DFT results

- Sc2Zr3N4 (No. 164): HSE theoretical E_gap 0.00 eV